Task: estimate the r2SCAN+rVV10 result for isolated K atom on substrate-free 1H-WSe2 single layer with a through-thickness Se divacancy, one Se atom missing from each face at the same lateral site (remark: this method missed its lab check; the top is a crossing of two electronic states; the highest hop lies on one face, not in the crossing).
Answer: energy at the penetration transition state, referenced to the free atom 3.64 eV, formation energy of the pass-through transition state, referenced to bulk K 4.56 eV and transition-state energy for passing through the sheet, relative to an adatom on the pristine sheet 4.86 eV

Q: What does rev-vdW-DF2 on r2SCAN+rVV10 geometries give for single Ir atom on free-standing monolayer 1H-MoS2 with one S of the top layer substituted by O (remark: the same calculation in r2SCAN+rVV10 missed its lab check)?
A: The energy at the penetration transition state, referenced to the free atom is -0.62 eV and the transition-state energy for passing through the sheet, relative to an adatom on the pristine sheet is 2.83 eV.

Q: What does r2SCAN+rVV10 on rev-vdW-DF2 geometries give for isolated Y atom on substrate-free 1H-NbS2 single layer with a through-thickness S divacancy, one S atom missing from each face at the same lateral site (remark: this method missed its lab check; noisy, as this method makes the sheet falsely magnetic)?
A: The energy at the penetration transition state, referenced to the free atom is -4.63 eV and the transition-state energy for passing through the sheet, relative to an adatom on the pristine sheet is 2.39 eV.

Task: estimate the r2SCAN+rVV10 result for one Ir atom adsorbed on 2% biaxially tensile-strained free-standing pristine monolayer 1H-WSe2 (remark: this method missed its lab check; may not be converged).
Answer: energy at the penetration transition state, referenced to the free atom -2.23 eV and formation energy of the pass-through transition state, referenced to bulk Ir 5.35 eV

Task: estimate the HSE06+rVV10 on r2SCAN+rVV10 geometries result for single Ca atom on free-standing ML 1H-MoS2 with a pair of nearest-neighbour vacant S columns (remark: the same calculation in r2SCAN+rVV10 missed its lab check).
Answer: energy at the penetration transition state, referenced to the free atom -0.89 eV and transition-state energy for passing through the sheet, relative to an adatom on the pristine sheet 0.66 eV

Q: What does RPBE on r2SCAN+rVV10 geometries give for single Mo atom on free-standing monolayer 1H-WS2 with one S of the top layer substituted by O (remark: the same calculation in r2SCAN+rVV10 missed its lab check)?
A: The energy at the penetration transition state, referenced to the free atom is 3.01 eV and the transition-state energy for passing through the sheet, relative to an adatom on the pristine sheet is 3.33 eV.

Task: estimate the HSE06-D3(BJ) on r2SCAN+rVV10 geometries result for atomic fluorine (one atom) on free-standing pristine ML 1H-WS2 (remark: r2SCAN+rVV10 missed the one such barrier measured; partly strain, at r2SCAN+rVV10's lattice constant).
Answer: E_TS for permeation (relative to the free atom) 2.58 eV and energy relative to ½ F2 (at the transition state for passing through) 3.34 eV

Task: estimate the r2SCAN+rVV10 result for Mn adatom on a free-standing 1H-MoTe2 monolayer containing a single top-layer Te vacancy (remark: this method missed its lab check; the path didn't fully converge).
Answer: energy at the penetration transition state, referenced to the free atom -2.04 eV, formation energy of the pass-through transition state, referenced to bulk Mn 1.41 eV and transition-state energy for passing through the sheet, relative to an adatom on the pristine sheet -1.19 eV

Q: What does RPBE on r2SCAN+rVV10 geometries give for Ta single atom on suspended monolayer h-BN with a single V_N defect (remark: the same calculation in r2SCAN+rVV10 missed its lab check)?
A: The energy at the penetration transition state, referenced to the free atom is -2.18 eV and the transition-state energy for passing through the sheet, relative to an adatom on the pristine sheet is -2.08 eV.

Task: estimate the rev-vdW-DF2 on r2SCAN+rVV10 geometries result for a lone W atom on free-standing graphene with a divacancy edge-decorated by one H per rim atom (4 rim atoms) (remark: the same calculation in r2SCAN+rVV10 missed its lab check).
Answer: energy at the penetration transition state, referenced to the free atom -0.32 eV and transition-state energy for passing through the sheet, relative to an adatom on the pristine sheet 0.36 eV

Task: estimate the r2SCAN+rVV10 result for one iron atom on free-standing graphene with a six-atom hole (one ring) whose 6 rim atoms each carry one hydrogen atom (remark: this method missed its lab check; a lower path may be missing).
Answer: energy at the penetration transition state, referenced to the free atom 0.23 eV, formation energy of the pass-through transition state, referenced to bulk Fe 5.12 eV and transition-state energy for passing through the sheet, relative to an adatom on the pristine sheet 0.89 eV

Q: What does rev-vdW-DF2 on r2SCAN+rVV10 geometries give for one Mg atom on a substrate-free InSe single layer with an isolated Se vacancy in the uppermost Se plane (remark: the same calculation in r2SCAN+rVV10 missed its lab check)?
A: The energy at the penetration transition state, referenced to the free atom is -0.10 eV and the transition-state energy for passing through the sheet, relative to an adatom on the pristine sheet is 0.25 eV.

Q: What does rev-vdW-DF2 on r2SCAN+rVV10 geometries give for single Cr atom on free-standing monolayer 1H-WS2 with one S of the top layer substituted by O (remark: the same calculation in r2SCAN+rVV10 missed its lab check; the path crosses beside the opening)?
A: The energy at the penetration transition state, referenced to the free atom is 1.60 eV and the transition-state energy for passing through the sheet, relative to an adatom on the pristine sheet is 2.68 eV.

Q: What does HSE06+rVV10 on r2SCAN+rVV10 geometries give for one Mg atom on free-standing monolayer h-BN with a 21.8° tilt boundary of pentagons and heptagons, with N-N bonds (remark: the same calculation in r2SCAN+rVV10 missed its lab check; the highest hop lies on one face, not in the crossing)?
A: The energy at the penetration transition state, referenced to the free atom is 1.94 eV and the transition-state energy for passing through the sheet, relative to an adatom on the pristine sheet is 2.10 eV.

Q: What does r2SCAN+rVV10 give for single W atom on free-standing monolayer 1H-MoSe2 with one Se of the top layer substituted by O (remark: this method missed its lab check; the top is a crossing of two electronic states)?
A: The energy at the penetration transition state, referenced to the free atom is -1.42 eV, the formation energy of the pass-through transition state, referenced to bulk W is 6.94 eV and the transition-state energy for passing through the sheet, relative to an adatom on the pristine sheet is 0.17 eV.

Q: What does rev-vdW-DF2 on r2SCAN+rVV10 geometries give for single Hf atom on Se-deficient freestanding monolayer 1T-PtSe2, with a closest pair of Se atoms removed from the top and bottom surfaces (remark: the same calculation in r2SCAN+rVV10 missed its lab check)?
A: The energy at the penetration transition state, referenced to the free atom is -6.92 eV.